First-principles data

HgC4N2H4Br2 [C2/m], holes by HSE06 + spin-orbit coupling => S at carrier concentration 1e+18 cm⁻³ and T = 900 K 736 uV/K, S at carrier concentration 1e+19 cm⁻³ and T = 900 K 538 uV/K, S at carrier concentration 1e+20 cm⁻³ and T = 900 K 339 uV/K, S at carrier concentration 1e+21 cm⁻³ and T = 900 K 137 uV/K
SnBi4Se7 [P-3m1], 300 K by r2SCAN+rVV10 => phonon frequency below which 50% of the heat is carried for a grain size of 100 nm 34 1/cm, phonon frequency below which 90% of the heat is carried for a grain size of 100 nm 110 1/cm
GaEr3S6 [Cmc21], 300 K by r2SCAN meta-GGA => median heat-carrier MFP 64 nm, median velocity of the phonons responsible for heat conduction 2.4 km s⁻¹, median τ of heat-carrying phonons 25 ps
CaCu5-type Cu5Sr [P6/mmm] by r2SCAN meta-GGA => superconducting transition temperature for μ* = 0.10 0.00 K, superconducting transition temperature for μ* = 0.16 0.00 K